DFT results

ordered W0.5Mo0.5S0.25Se1.75 (space group #156), point defect V(Se)⁰ (site 1 of 7), calculated in a cell of 36 atoms | r2SCAN+D3(BJ) | mean outward displacement of first-shell atoms from the defect site -0.084 Å | maximum change in position of a host atom 0.093 Å
Rb4KI5 (space group Immm), neutral K-on-Rb antisite (site 2 of 2), 30-atom cell, from the pure elements | r2SCAN+D4 (remark: doubtful: it includes the strain energy of another functional's geometry) | formation energy 0.08 eV